{"compound": "RhNb", "space_group": "Pmma", "method": "PET-OMAD-S (machine-learned potential)", "formation energy per atom [eV/atom]": -0.4}
{"compound": "LiCdAuSn", "space_group": "F-43m", "method": "LDA", "formation energy per atom [eV/atom]": -0.3}